Simulation summary

Within r²SCAN, a Ga atom (bonded to 5 O; 3.89 Å from the defect) at an O vacancy with one H 2.7 Å away (charge -1; as H on metal; the missing O was bonded to 1 In and 3 Zn; the metals nearest to the vacant site are In at 1.4 Å, Zn at 2.2 Å, Zn at 2.4 Å, Zn at 3.0 Å and In at 3.2 Å) in non-crystalline InGaZnO₄ (remark: not checked against measurements; a learned potential made the glass; metals trap two of the electrons, and in HSE06 such forms are almost never as stable as charge +1; includes a lasting rearrangement of the glass; without the cell's charged background, about 0.2 eV higher per unit of positive charge; with the core hole its sign may differ) is found to have an initial-state contribution to the Ga 1s binding energy shift from the average over Ga atoms in the defect-free film of -0.09 eV and a ΔE_B(Ga 1s, initial state) with respect to the same site in the defect-free cell of 0.06 eV.
A Ga atom (bonded to 4 O; 2.98 Å from the defect) at interstitial H (charge -1; as H on metal; nearest metals In at 1.9 Å, In at 2.1 Å, Ga at 2.8 Å, In at 3.0 Å and Ga at 3.0 Å) in amorphous In-Ga-Zn oxide (In:Ga:Zn = 1:4:1) was studied in r²SCAN (remark: not checked against measurements; a learned potential made the glass; usually not the lowest form at this charge; without the cell's charged background, about 0.2 eV higher per unit of positive charge; with the core hole its sign may differ), where its initial-state contribution to the Ga 1s binding energy shift from the average over Ga atoms in the defect-free film equals -0.27 eV and its ΔE_B(Ga 1s, initial state) with respect to the same site in the defect-free cell equals -0.07 eV.
Within r²SCAN, a Ga atom (bonded to 4 O; to 5 O without the defect; 2.47 Å from the defect) at interstitial H (charge +1; as a hydroxyl; nearest metals Ga at 2.3 Å, Ga at 2.4 Å, Ga at 2.5 Å, Ga at 2.6 Å and Ga at 3.4 Å) in amorphous gallium-zinc oxide (5:1 Ga:Zn) (remark: not checked against measurements; a learned potential made the glass; includes a lasting rearrangement of the glass; without the cell's charged background, about 0.2 eV higher per unit of positive charge; with the core hole its sign may differ) is found to have an initial-state contribution to the Ga 1s binding energy shift from the average over Ga atoms in the defect-free film of 0.00 eV and a ΔE_B(Ga 1s, initial state) with respect to the same site in the defect-free cell of 0.15 eV.
Within r²SCAN, a Ga atom (bonded to 4 O; 3.67 Å from the defect) at an O vacancy (charge +2; the missing O was bonded to 2 Ga and 1 Zn; nearest metals Zn at 2.2 Å, Ga at 2.9 Å, Ga at 3.4 Å, Ga at 3.4 Å and Zn at 3.4 Å) in amorphous gallium-zinc oxide (2:1 Ga:Zn) (remark: not checked against measurements; a learned potential made the glass; includes a lasting rearrangement of the glass; without the cell's charged background, about 0.2 eV higher per unit of positive charge; with the core hole its sign may differ) is found to have an initial-state contribution to the Ga 1s binding energy shift from the average over Ga atoms in the defect-free film of 0.34 eV and a ΔE_B(Ga 1s, initial state) with respect to the same site in the defect-free cell of -0.06 eV.
A Ga atom (bonded to 5 O; 3.66 Å from the defect) at an O vacancy (charge 0; the missing O was bonded to 3 Ga; nearest metals Ga at 1.4 Å, Ga at 1.7 Å, Ga at 2.3 Å, Ga at 3.0 Å and Ga at 3.6 Å) in non-crystalline Ga₂O₃ was studied in r²SCAN (remark: not checked against measurements; a learned potential made the glass; with the core hole its sign may differ), where its initial-state contribution to the Ga 1s binding energy shift from the average over Ga atoms in the defect-free film equals -0.17 eV and its ΔE_B(Ga 1s, initial state) with respect to the same site in the defect-free cell equals -0.07 eV.
A Ga atom (bonded to 4 O; 3.84 Å from the defect) at interstitial H (charge +1; as a hydroxyl; nearest metals Zn at 2.4 Å, Ga at 2.5 Å, In at 2.7 Å, Zn at 2.8 Å and Zn at 2.9 Å) in amorphous indium gallium zinc oxide with an atomic ratio of In:Ga:Zn = 1:2:1 was studied in r²SCAN (remark: not checked against measurements; a learned potential made the glass; without the cell's charged background, about 0.2 eV higher per unit of positive charge; with the core hole its sign may differ), where its initial-state contribution to the Ga 1s binding energy shift from the average over Ga atoms in the defect-free film equals 0.71 eV and its ΔE_B(Ga 1s, initial state) with respect to the same site in the defect-free cell equals 0.20 eV.
Within r²SCAN, a Ga atom (bonded to 4 O; to 5 O without the defect; 2.19 Å from the defect) at an O vacancy with one H 3.0 Å away (charge -1; as H on metal; the missing O was bonded to 3 Ga; the metals nearest to the vacant site are Ga at 1.4 Å, Ga at 1.7 Å, Ga at 2.2 Å, Ga at 3.5 Å and Ga at 3.5 Å) in amorphous indium-gallium oxide (1:5 In:Ga) (remark: not checked against measurements; a learned potential made the glass; metals trap two of the electrons, and in HSE06 such forms are almost never as stable as charge +1; includes a lasting rearrangement of the glass; without the cell's charged background, about 0.2 eV higher per unit of positive charge; with the core hole its sign may differ) is found to have an initial-state contribution to the Ga 1s binding energy shift from the average over Ga atoms in the defect-free film of 0.44 eV and a ΔE_B(Ga 1s, initial state) with respect to the same site in the defect-free cell of 0.63 eV.
Within r²SCAN, a Ga atom (bonded to 4 O; to 5 O without the defect; 3.08 Å from the defect) at an O vacancy holding one H (charge -1; as H on metal; the missing O was bonded to 1 Ga and 3 Zn; nearest metals Ga at 1.6 Å, Zn at 1.8 Å, Zn at 2.1 Å, Zn at 2.7 Å and Ga at 3.2 Å) in amorphous gallium-zinc oxide (1:5 Ga:Zn) (remark: not checked against measurements; a learned potential made the glass; metals trap two of the electrons, and in HSE06 such forms are almost never as stable as charge +1; without the cell's charged background, about 0.2 eV higher per unit of positive charge; with the core hole its sign may differ) is found to have an initial-state contribution to the Ga 1s binding energy shift from the average over Ga atoms in the defect-free film of 0.05 eV and a ΔE_B(Ga 1s, initial state) with respect to the same site in the defect-free cell of -0.17 eV.
A Ga atom (bonded to 4 O; 2.72 Å from the defect) at interstitial H (charge -1; as H on metal; nearest metals Ga at 1.5 Å, Zn at 2.1 Å, Ga at 2.7 Å, Zn at 2.9 Å and Ga at 3.1 Å) in amorphous gallium-zinc oxide (1:1 Ga:Zn) was studied in r²SCAN (remark: not checked against measurements; a learned potential made the glass; usually not the lowest form at this charge; includes a lasting rearrangement of the glass; without the cell's charged background, about 0.2 eV higher per unit of positive charge; with the core hole its sign may differ), where its initial-state contribution to the Ga 1s binding energy shift from the average over Ga atoms in the defect-free film equals -0.15 eV and its ΔE_B(Ga 1s, initial state) with respect to the same site in the defect-free cell equals 0.04 eV.